According to RPBE//r²SCAN+rVV10, the reaction Zr* + 4 F* + 3 Al(CH3)3(g) → Zr vacancy + ZrF(CH3)3(g) + 3 AlF(CH3)2(g) at a top Zr atom (originally bonded to 6 F) on ZrF4 (amorphous) (1.39 nm² cell) (remark: r2SCAN+rVV10 missed its lab check on which materials etch; one site of one small amorphous model) has an overall reaction energy, normalized per atom removed of 2.41 eV.

At the rev-vdW-DF2//r²SCAN+rVV10 level, the reaction Zn* + 2 HCOOH(g) → Zn vacancy holding 2 H + Zn(HCOO)2(g) at a top Zn atom (originally bonded to 3 O) on clean (10-10) facet of wurtzite-structure ZnO (1.34 nm² cell) (remark: r2SCAN+rVV10 missed its lab check on which materials etch) shows an overall reaction energy, normalized per atom removed of -0.36 eV.

According to rev-vdW-DF2//r²SCAN+rVV10, the reaction In* + 3 F* + 3 HCOOH(g) → In vacancy + In(HCOO)3(g) + 3 HF(g) at a top In atom (originally bonded to 3 O and 3 F) on fluorinated bixbyite In2O3(111), F areal density 3.4 × 10¹⁴ cm⁻² (1.78 nm² cell) (remark: r2SCAN+rVV10 missed its lab check on which materials etch) has an overall reaction energy, normalized per atom removed of 4.25 eV.

At the HSE06-D3(BJ)//r²SCAN+rVV10 level, the reaction Sn* + 4 F* + 4 HCl(g) → Sn vacancy + SnCl4(g) + 4 HF(g) at a top Sn atom (originally bonded to 5 O and 1 F) on fluorinated rutile SnO2(110), with 9.3 F per nm² (1.29 nm² cell) (remark: r2SCAN+rVV10 missed its lab check on which materials etch; sensitive to the slab's thickness; the last uptake includes an O atom's return to its site) shows an overall reaction energy, normalized per atom removed of 3.90 eV.

According to HSE06-D3(BJ)//r²SCAN+rVV10, the reaction Al* + 3 F* + 2 SiI4(g) → Al vacancy + AlFI2(g) + 2 SiFI3(g) at a top Al atom (originally bonded to 5 F) on AlF3 (amorphous) (1.39 nm² cell) (remark: r2SCAN+rVV10 missed its lab check on which materials etch; one site of one small amorphous model) has an overall reaction energy, normalized per atom removed of 3.59 eV.

According to HSE06-D3(BJ)//r²SCAN+rVV10, the reaction Hf* + 4 F* + 2 PMe3(g) → HfF4(PMe3)2(g) at the added Hf atom (originally bonded to 6 F) on HfF4(100) slab with one more HfF4 unit (1.52 nm² cell) (remark: not checked against measurements) has an overall reaction energy, normalized per atom removed of -0.04 eV.

At the ωB97M-V//r²SCAN+rVV10 level, the reaction Hf* + 4 F* + HCl(g) → Hf vacancy + HfF3Cl(g) + HF(g) at a top Hf atom (originally bonded to 5 F and 1 O) on a-HfO2 with 6.7 F/nm² (1.19 nm² cell) (remark: r2SCAN+rVV10 missed its lab check on which materials etch; one patch of a glass that a learned potential made; the surface is metastable, as it has a lower form) shows an overall reaction energy, normalized per atom removed of 4.67 eV.

According to ωB97M-V//r²SCAN+rVV10, the reaction In* + 3 F* + Ga(NMe2)3(g) → In vacancy + InF2(NMe2)(g) + GaF(NMe2)2(g) at a top In atom (originally bonded to 6 F) on InF3(01-12) (1.17 nm² cell) (remark: r2SCAN+rVV10 missed its lab check on which materials etch) has an overall reaction energy, normalized per atom removed of 4.56 eV.

According to rev-vdW-DF2//r²SCAN+rVV10, the reaction Ga* + 3 CH3COOH(g) → Ga vacancy holding 3 H + Ga(CH3COO)3(g) at a top Ga atom (originally bonded to 3 O) on bare β-Ga2O3(010) (1.37 nm² cell) (remark: r2SCAN+rVV10 missed its lab check on which materials etch; the surface is metastable, as it has a lower form) has an overall reaction energy, normalized per atom removed of -3.28 eV.

At the ωB97M-V//r²SCAN+rVV10 level, the etch reaction LaF3(s) + 3 HNMe2(g) → La(NMe2)3(g) + 3 HF(g) of bulk LaF3 (P-3c1) (remark: only r2SCAN+rVV10 has a lab check's verdict) shows an overall reaction energy, normalized per atom removed of 9.37 eV.

According to rev-vdW-DF2//r²SCAN+rVV10, the etch reaction ZnCl2(s) + 2 PMe3(g) → ZnCl2(PMe3)2(g) of bulk solid ZnCl2 (Pna21) (remark: only r2SCAN+rVV10 has a lab check's verdict) has an overall reaction energy, normalized per atom removed of -0.59 eV.

According to ωB97M-V//r²SCAN+rVV10, the etch reaction CoCl2(s) + Hhfac(g) → CoCl(hfac)(g) + HCl(g) of bulk solid CoCl2 (R-3m) (remark: only r2SCAN+rVV10 has a lab check's verdict) has an overall reaction energy, normalized per atom removed of 2.09 eV.

According to r²SCAN+rVV10, the reaction Sc* + 3 F* + 2 HCOOH(g) → Sc vacancy + ScF(HCOO)2(g) + 2 HF(g) at a top Sc atom (originally bonded to 5 F) on fivefold site of ScF3(100) (1.62 nm² cell) (remark: this method missed its lab check on which materials etch; the vacancy's form may be peculiar to r2SCAN+rVV10) has an overall reaction energy, normalized per atom removed of 4.94 eV.

According to rev-vdW-DF2//r²SCAN+rVV10, the reaction Li* + F* + H2(g) → Li vacancy + LiH(g) + HF(g) at a top Li atom (originally bonded to 5 F) on (100) LiF surface (1.18 nm² cell) (remark: r2SCAN+rVV10 missed its lab check on which materials etch) has an overall reaction energy, normalized per atom removed of 5.92 eV.

At the ωB97M-V//r²SCAN+rVV10 level, the reaction Al* + 3 F* + 2 HNMe2(g) → Al vacancy + AlF(NMe2)2(g) + 2 HF(g) at a top Al atom (originally bonded to 2 O and 2 F) on a-Al2O3 with 7.2 F/nm² (1.11 nm² cell) (remark: r2SCAN+rVV10 missed its lab check on which materials etch; one patch of a glass that a learned potential made; the surface is metastable, as it has a lower form) shows an overall reaction energy, normalized per atom removed of 5.11 eV.

According to r²SCAN+rVV10, the reaction Hf* + 4 Hhfac(g) → Hf vacancy holding 4 H + Hf(hfac)4(g) at a top Hf atom (originally bonded to 6 O) on adsorbate-free m-HfO2(-111) (1.31 nm² cell) (remark: this method missed its lab check on which materials etch) has an overall reaction energy, normalized per atom removed of -3.21 eV.